## N₂ substituting for S in freestanding monolayer 2H-MoS₂
rev-vdW-DF2 results
remark: the same atoms are lower as another defect; not checked against measurements
neutral formation energy from N₂ gas and α-S: 3.22 eV

## α-cristobalite SiO2(101) with 4.9 single silanols per nm², reaction O-ZrCl3* + H2O → O-ZrCl2(OH)* + HCl (co-reactant's ligand exchange; following O-H* + ZrCl4 → O-ZrCl3* + HCl; the grafted Zr is bonded to one O and one OH of the surface), 1.63 nm² cell
RPBE//r²SCAN+rVV10 results
remark: r2SCAN+rVV10 missed its lab check on barriers
barrier height referenced to the adsorbed state: 0.83 eV
TS energy vs. separated reactants: 0.35 eV
reverse activation energy from the adsorbed products: -0.01 eV
maximum uphill energy along the full pathway through desorption, from any state to any later one: 0.85 eV